DFT results

TaZrB$_4$ [P6/mmm, hexagonal] (pair: Ta Zr) was studied in PET-MAD, in a cluster expansion on structures that the potential relaxed and DFT didn't (remark: for two elements that lie mostly apart), where its order–disorder transition temperature from an MLIP-based cluster expansion equals 610 K and its temperature for complete loss of chemical long-range order from an MLIP cluster expansion (CE) equals 650 K.